First-principles data

Formula, Case, Method, Force pulling the N back (at 93.38 fs) [eV/Å], Force pulling the N back (at 118.64 fs) [eV/Å], Force pulling the N back (at 138.29 fs) [eV/Å], Force pulling the N back (at 157.94 fs) [eV/Å]
surface obtained by adding 8.4 O atoms per nm² to the bare (100) face of TiN, "recoil ejection of N from the surface, 10.14 eV N recoil perpendicular to and away from the surface, site 2.26 Å below the outermost atom, 3 N–Ti surface bonds, cell area 0.71 nm², 0 K, one run", r²SCAN molecular dynamics, -0.66, -0.32, -0.06, 0.02